crystal  symmetry  system  method  remark  result
isolated slab with 8 metal-atom layers built from bulk P21/c ZrO2 in the (011) orientation  -  2×1 cell, bare  r²SCAN+rVV10  this method missed its lab check  change from the bulk in the spacing between cation layers 1 and 2 (counted from the surface, mean of both faces) -17.1 %; change from the bulk in the spacing between cation layers 2 and 3 (counted from the surface, mean of both faces) 5.9 %; change from the bulk in the spacing between cation layers 3 and 4 (counted from the surface, mean of both faces) -3.6 %; change from the bulk in the spacing between cation layers 4 and 5 (counted from the surface, mean of both faces) 1.8 %
amorphous InGaZnO4  -  Zn atom (neighbours O at 1.92, 1.99, 2.25 and 2.37 Å; H at 1.72 Å; nearest metal Ga at 3.03 Å; 1.72 Å from the defect) at an O vacancy holding one H (charge +1; as H on metal; the missing O was bonded to 3 In and 1 Zn; nearest metals Zn at 2.1 Å, In at 2.1 Å, In at 2.6 Å, In at 2.8 Å and Ga at 3.0 Å)  LAK ΔSCF on r²SCAN geometries  not checked against measurements; a learned potential made the glass; the structure isn't a minimum in HSE06; without the cell's charged background, about 0.2 eV higher per unit of positive charge  core-level Zn 2p binding-energy shift (relative to its element's mean in the defect-free film) 0.24 eV
the gas-phase reaction Pd(Me-amd)2 + H2O → Pd(OH)(Me-amd) + HMe-amd  -  Me-amd: N,N'-dimethylacetamidinato  CCSD(T)//PBE0-D3(BJ)  not checked against measurements; the saddle lies below the separated products; the barrier from the reactants' complex may be much higher  activation enthalpy at 298 K (one step, from separated reactants) 42.8 kJ/mol
diamond cubic Si  Fd-3m  As migration by the vacancy mechanism, path: the lowest for long-range travel, on Si's site, paired with a vacancy of Si, charge -1  DFT-PBEsol  a change of spin could lower the barrier; the same calculation in r2SCAN missed its lab check  lowest principal value of the saddle's elastic dipole less the ground state's orientation average (positive if it expands the crystal) -11.0 eV; middle principal value of the saddle's elastic dipole less the ground state's orientation average (positive if it expands the crystal) -4.7 eV; highest principal value of the saddle's elastic dipole less the ground state's orientation average (positive if it expands the crystal) 1.9 eV
cyclo[CH(SiH3)CHCHCHCH] adsorbed on Si-terminated IrSi(011) (axes b < a < c)  -  -  RPBE//rev-vdW-DF2  the same calculation in rev-vdW-DF2 missed its lab check; some starts fell apart, so it may be short-lived  adsorption energy (negative if bound) -0.45 eV; formation energy (against SiH4(g), CH4(g) and H2(g)) 6.23 eV
the reaction NH2NH* → NH2* + NH* on Rh(211)  -  -  RPBE//rev-vdW-DF2  -  activation barrier from the adsorbed reactant 0.59 eV
NH2/NH-terminated a-Si3N4 with 6.9 HF/nm² adsorbed (rearranged structure)  -  1.16 nm² cell  HSE06//r²SCAN+rVV10  a rebuilt layer, which a real surface needn't reach; one patch of a glass that a learned potential made  shift of the vacuum level from the unmodified surface (against the potential deep in the slab) 0.54 eV
adlayer of EtCp on Si-terminated CoSi2(111)  -  1.49 nm² cell  optB88-vdW//rev-vdW-DF2  not checked against measurements  mean formation energy per adsorbate (0.7 per nm², against CH4(g) and H2(g)) 6.32 eV; mean formation energy per adsorbate (1.3 per nm², against CH4(g) and H2(g)) 6.35 eV; mean formation energy per adsorbate (2.0 per nm², against CH4(g) and H2(g)) 6.34 eV; mean formation energy per adsorbate (2.7 per nm², against CH4(g) and H2(g)) 6.41 eV; mean formation energy per adsorbate (4.0 per nm², against CH4(g) and H2(g)) 6.54 eV; mean formation energy per adsorbate (4.7 per nm², against CH4(g) and H2(g)) 6.80 eV
tetragonal MoSi2  I4/mmm  Ge incorporated on the Si sublattice (GeSi)  RPBE  not checked against measurements  formation energy relative to that of Ge's most stable site (extreme Mo-rich limit, where a native defect costs no energy) 0.00 eV; formation energy relative to that of Ge's most stable site (extreme Si-rich limit, where a native defect costs no energy) 0.00 eV; formation energy relative to that of Ge's most stable site (chemical potentials midway between their two extremes) 0.00 eV
cubic Al  Fm-3m  O bound to a monovacancy, O next to 3 Al, including the vacancy's formation, O taken from H2O with release of H2  RPBE on rescaled r²SCAN geometries  not checked against measurements  solution energy (without zero-point energy) -0.12 eV; solution energy (with zero-point energy from r2SCAN) -0.32 eV
vacancy-compensated Ge-doped rocksalt Al0.67Sc0.33N (Ge on 18.8% and vacancies on 6.25% of all cation sites)  -  stress-free, one quasi-random Al20Sc16Ge9N48 cell  r²SCAN+rVV10  -  effective coordination number of N 5.0; mean bond length of N 2.071 Å
CH adsorbed on Ru(10-11)  -  -  rev-vdW-DF2  this method missed its lab check  formation energy (against CH4(g) and H2(g)) -0.05 eV
a-SiOCN (11 at.% H, Si40O40N18C10H14 supercell)  -  reaction Si-C + NH3 → Si-NH2 + H-C of one molecule with one Si-C bond, at one 1.86 Å bond picked as typical, with the attacked Si bonded to 2 O, 1 N and 1 C, and the leaving C to 2 H and 2 Si at angles of 109°, 110° and 112° to the bond  r²SCAN+rVV10  the glass is a bond-switching model  zero-point correction to the energy of the molecule beside the bond before it reacts (relative to the free gas and the empty glass) 0.09 eV; zero-point correction to the transition-state energy (relative to the free gas and the empty glass) -0.02 eV; zero-point correction to the reaction energy (from the free gas and the empty glass) 0.13 eV
amorphous InGaZnO_x (In/Ga/Zn molar ratio 5/1/3)  -  In atom (neighbours O at 2.08, 2.12, 2.14 and 2.29 Å; nearest metal Ga at 2.99 Å; 1.94 Å from the defect) with the most spin in its sphere at an O vacancy (charge +1; the missing O was bonded to 3 In and 1 Zn; nearest metals In at 1.9 Å, In at 2.1 Å, In at 2.7 Å, Zn at 2.7 Å and In at 3.6 Å)  LAK on r²SCAN geometries  not checked against measurements; a learned potential made the glass; it may ionize in a larger cell; the isotropic part lacks core polarization; this form is never the stable one in HSE06  isotropic ¹¹⁵In hyperfine coupling 2412 MHz; principal ¹¹⁵In hyperfine value (smallest in size) 2330 MHz; principal ¹¹⁵In hyperfine value (middle in size) 2333 MHz; principal ¹¹⁵In hyperfine value (largest in size) 2572 MHz
amorphous SiO2 with a surface OH density of 4.1 nm⁻²  -  etch step (*O)3SiCl + HCl(g) + H2O(g) → (*O)2SiCl2 + *OH + H2O(g) (HCl breaking the Si-O back bond, with H2O as the proton's relay), at the Si that starts bonded to O at 1.60, O at 1.62, O at 1.64 and Cl at 2.04 Å, whose 1.64 Å bond breaks, 1.45 nm² cell  HSE06-D3(BJ)//r²SCAN+rVV10 with a CCSD(T) cluster correction  r2SCAN+rVV10 missed its lab check on barriers; one patch of a glass that a learned potential made; one site of one small amorphous model; the reference surface relaxed to a lower form; the surface is metastable, as it has a lower form  activation barrier (from the adsorbed state) 1.30 eV; transition-state energy (relative to the separated reactants) 0.42 eV; reverse barrier (from the adsorbed products) 1.93 eV
gaseous ZnEt(tBu)  -  name: (tert-butyl)(ethyl)zinc  ωB97M-V//ωB97X-D3(BJ)  not checked against measurements; the ion is at best metastable  adiabatic electron affinity -0.35 eV; anion vertical detachment energy 0.29 eV